Computed values

In4Ba5S7Te4 [Imm2, orthorhombic], biaxial ε_∥ = +1%, (001) plane by MACE-MPA-0+D3(BJ) (machine-learned potential) -> strain-induced change in total energy 1.277 meV per atom, mean in-plane normal stress in the tension-positive convention 0.638 GPa
Sn4ZnMgO10 [Amm2, orthorhombic], biaxial ε_∥ = -1%, (001) plane by r2SCAN -> strain-induced change in total energy 2.486 meV per atom, mean in-plane normal stress in the tension-positive convention -2.842 GPa
CdLi3 [Fm-3m, cubic], -0.75% strain applied along the [111] axis by PBEsol -> strain-induced change in total energy 0.169 meV per atom, stress along the uniaxial loading direction (positive for tension) -0.304 GPa
YSeH [P-6m2, hexagonal], -2.4% strain applied along the [11-20] axis by LDA -> strain-induced change in total energy 5.179 meV per atom, stress along the uniaxial loading direction (positive for tension) -4.420 GPa
Cu5Ni4Co [P-6m2, hexagonal], biaxial ε_∥ = -1.5%, (0001) plane by EAM (force field) -> strain-induced change in total energy 5.655 meV per atom, mean in-plane normal stress in the tension-positive convention -5.495 GPa
Mo2S2SeTe [P3m1], +2% uniaxial strain along [0001], other dimensions held by PBE+D3(BJ) -> strain-induced change in total energy 1.224 meV per atom, stress along the uniaxial loading direction (positive for tension) 1.146 GPa
wurtzite indium antimonide, +0.75% strain applied along the [1-100] axis by PET-OMAD-S (machine-learned potential) -> strain-induced change in total energy 0.321 meV per atom, stress along the uniaxial loading direction (positive for tension) 0.399 GPa
HfO2 [P42/nmc], -1.5% uniaxial strain along [001] by PBEsol -> strain-induced change in total energy 2.786 meV per atom, stress along the uniaxial loading direction (positive for tension) -5.264 GPa
famatinite Cu3SbS4 [I-42m], +3% biaxial strain in the (100) plane, other dimensions held by r2SCAN (remark: doubtful) -> strain-induced change in total energy 16.13 meV per atom
AlIn3P4 [R3m, rhombohedral], biaxial ε_∥ = -1%, (0001) plane by GFN1-xTB (tight binding) -> strain-induced change in total energy 2.036 meV per atom, mean in-plane normal stress in the tension-positive convention -1.280 GPa
Ag2CO3 [P21/m], +3% biaxial strain in the (100) plane by PET-OMAD-S+D3(BJ) (machine-learned potential) -> strain-induced change in total energy 9.474 meV per atom, mean in-plane normal stress in the tension-positive convention 4.116 GPa
MoSSe, 2D sheet, uniaxially strained in-plane by +1.5%, normal to a shortest lattice vector by PBEsol -> strain-induced change in total energy 2.314 meV per atom, uniaxial stress (tension positive) 1.769 N/m
marcasite-type ruthenium diphosphide, +3% biaxial strain parallel to (100), zero out-of-plane strain by PBEsol -> strain-induced change in total energy 34.87 meV per atom, mean in-plane normal stress in the tension-positive convention 12.30 GPa
ZnCd2S2Se [Imm2, orthorhombic], biaxial ε_∥ = -2.4%, (010) plane by PBEsol -> strain-induced change in total energy 8.770 meV per atom, mean in-plane normal stress in the tension-positive convention -2.354 GPa
GaInPSb [P3m1, trigonal], biaxial ε_∥ = +2.4%, (0001) plane by PET-OMat-S (machine-learned potential) -> strain-induced change in total energy 11.03 meV per atom, mean in-plane normal stress in the tension-positive convention 2.489 GPa
LiSbS2 [C2/c], +1.6% uniaxial strain along [010] by SevenNet-0 (machine-learned potential) -> strain-induced change in total energy 0.763 meV per atom, stress along the uniaxial loading direction (positive for tension) 0.453 GPa
MoWS2Se2 [P3m1, trigonal], [11-20]–[0001] shear strain: +3.6% by GFN1-xTB (tight binding) -> strain-induced change in total energy 0.637 meV per atom, shear stress component 0.278 GPa
NiCo7 [Pmm2, orthorhombic], biaxial ε_∥ = -1.5%, (001) plane by PET-OMat-S (machine-learned potential) -> strain-induced change in total energy 5.014 meV per atom, mean in-plane normal stress in the tension-positive convention -4.939 GPa
CuAg [P3m1, trigonal], biaxial ε_∥ = -2.25%, (11-20) plane by PET-OMAD-S (machine-learned potential) -> strain-induced change in total energy 6.989 meV per atom, mean in-plane normal stress in the tension-positive convention -3.258 GPa
AuHf2 [I4/mmm, tetragonal], +4.5% biaxial strain parallel to (001), zero out-of-plane strain by PBE (remark: doubtful) -> strain-induced change in total energy 68.12 meV per atom
Hg6SeTe5 [P3m1], +1.2% shear strain between [1-100] and [0001] by PET-OMat-S (machine-learned potential) -> strain-induced change in total energy 0.192 meV per atom, shear stress component 0.148 GPa
SnFe2PbO6 [R3, rhombohedral], [1-100]–[11-20] shear strain: +2.25% by PET-OMat-S (machine-learned potential) -> strain-induced change in total energy 1.200 meV per atom, shear stress component 1.385 GPa
Nb5N6 [P63/mcm, hexagonal], biaxial ε_∥ = -3%, (0001) plane by MACE-MPA-0 (machine-learned potential) -> strain-induced change in total energy 38.33 meV per atom, mean in-plane normal stress in the tension-positive convention -18.92 GPa
L10 PtZn [P4/mmm], -1% biaxial strain in the (001) plane by PET-OMat-S (machine-learned potential) -> strain-induced change in total energy 1.648 meV per atom, mean in-plane normal stress in the tension-positive convention -1.830 GPa